Simulation summary

Task: estimate the r2SCAN meta-GGA result for a substitutional Al dopant complexed with a vacancy in diamond cubic Si (net spin 2 μB at charge -1 and 1 μB at charge -2) (remark: the spin is unsure; it has rearranged away from the named sites; such energies were too low in their lab check).
Answer: vertical transition energy for radiative electron capture, initial charge state -1 0.06 eV, vertical electron photoionization energy of the defect in charge state -2 0.12 eV, vertical optical emission energy, defect to valence band, charge -2 before capture 0.65 eV and vertical optical transition energy for hole ionization at q = -1 0.72 eV

Task: estimate the HISS result for Se on O's site in monoclinic HfO2 (space group P21/c) (on the O site with 4 Hf neighbours at a mean 2.20 Å, net spin 0 μB at charge +6 and 1 μB at charge +5, in a metastable form at charge +6) (remark: it has rearranged away from the named sites; one charge is never the lowest (negative U); an unsure charge correction; such values missed their lab check).
Answer: vertical transition energy for radiative electron capture, initial charge state +6 2.06 eV

Q: What does HISS give for H at an interstitial site in baddeleyite (ZrO2) (net spin 0 μB at charge +1 and 1 μB at charge 0) (remark: one charge is never the lowest (negative U); the host also self-traps holes; such values missed their lab check)?
A: The vertical optical emission energy, defect to valence band, charge 0 before capture is 4.79 eV.

Q: What does DD-r2SCAN give for interstitial Pt in 4H-SiC (space group P63mc) (net spin 1 μB at charge +1 and 0 μB at charge 0) (remark: such values missed their lab check)?
A: The vertical transition energy for radiative electron capture, initial charge state +1 is 1.56 eV, the vertical electron photoionization energy of the defect in charge state 0 is 2.74 eV, the vertical optical emission energy, defect to valence band, charge 0 before capture is 0.77 eV and the vertical optical transition energy for hole ionization at q = +1 is 1.95 eV.

Q: What does r2SCAN meta-GGA give for a N-on-Si antisite in beta-Si3N4 (net spin 0 μB at charge -1 and 1 μB at charge -2) (remark: such energies were too low in their lab check)?
A: The vertical transition energy for radiative electron capture, initial charge state -1 is 1.66 eV, the vertical electron photoionization energy of the defect in charge state -2 is 3.55 eV, the vertical optical emission energy, defect to valence band, charge -2 before capture is 1.44 eV and the vertical optical transition energy for hole ionization at q = -1 is 3.33 eV.

Q: What does DD-r2SCAN give for a Ga vacancy defect complexed with a N vacancy defect in wurtzite GaN (net spin 1 μB at charge +3 and 2 μB at charge +2) (remark: the spin is unsure; may be a broken-symmetry spin state; such values missed their lab check)?
A: The vertical transition energy for radiative electron capture, initial charge state +3 is 2.74 eV and the vertical optical transition energy for hole ionization at q = +3 is 0.95 eV.

Q: What does DD-r2SCAN give for a Ga-for-Si substitution complexed with a Si vacancy defect in zinc-blende SiGe (space group F-43m, No. 216) (an ordered alloy, net spin 0 μB at charge +1 and 1 μB at charge 0) (remark: the same atoms are lower as another defect; such values missed their lab check)?
A: The vertical transition energy for radiative electron capture, initial charge state +1 is 0.91 eV and the vertical optical transition energy for hole ionization at q = +1 is 0.19 eV.

Task: estimate the HSE06 hybrid DFT result for Ru on Al's site in alpha-Al2O3 (space group R-3c) (net spin 3 μB at charge +2 and 2 μB at charge +1) (remark: such energies were too low in their lab check).
Answer: vertical transition energy for radiative electron capture, initial charge state +2 5.68 eV, vertical electron photoionization energy of the defect in charge state +1 7.69 eV, vertical optical emission energy, defect to valence band, charge +1 before capture 0.42 eV and vertical optical transition energy for hole ionization at q = +2 2.43 eV

Q: What does r2SCAN meta-GGA give for Ag at an interstitial site in quartz (SiO2) (space group P3_221, No. 154) (net spin 1 μB at charge 0 and 0 μB at charge -1, in a metastable form at charge 0) (remark: one charge is never the lowest (negative U); such energies were too low in their lab check)?
A: The vertical transition energy for radiative electron capture, initial charge state 0 is 2.42 eV, the vertical electron photoionization energy of the defect in charge state -1 is 4.54 eV, the vertical optical emission energy, defect to valence band, charge -1 before capture is 2.07 eV and the vertical optical transition energy for hole ionization at q = 0 is 4.19 eV.

Q: What does HISS give for a substitutional Ag dopant in diamond-cubic Ge (space group Fd-3m, No. 227) (net spin 1 μB at charge 0 and 2 μB at charge -1) (remark: the spin is unsure; such values missed their lab check)?
A: The vertical transition energy for radiative electron capture, initial charge state 0 is 0.65 eV, the vertical electron photoionization energy of the defect in charge state -1 is 0.80 eV, the vertical optical emission energy, defect to valence band, charge -1 before capture is 0.26 eV and the vertical optical transition energy for hole ionization at q = 0 is 0.42 eV.

Task: estimate the r2SCAN meta-GGA result for an O vacancy defect in sinoite (Si2N2O) (net spin 1 μB at charge +1 and 0 μB at charge 0) (remark: one charge is never the lowest (negative U); such energies were too low in their lab check).
Answer: vertical transition energy for radiative electron capture, initial charge state +1 3.44 eV and vertical optical transition energy for hole ionization at q = +1 2.19 eV

Q: What does DD-r2SCAN give for a Te-for-O substitution in beta-Ga2O3 (space group C2/m, No. 12) (on the O site with 3 Ga neighbours at a mean 1.91 Å, net spin 0 μB at charge +2 and 1 μB at charge +1) (remark: a lower electronic state was found; one charge is never the lowest (negative U); such values missed their lab check)?
A: The vertical transition energy for radiative electron capture, initial charge state +2 is 0.63 eV and the vertical electron photoionization energy of the defect in charge state +1 is 4.60 eV.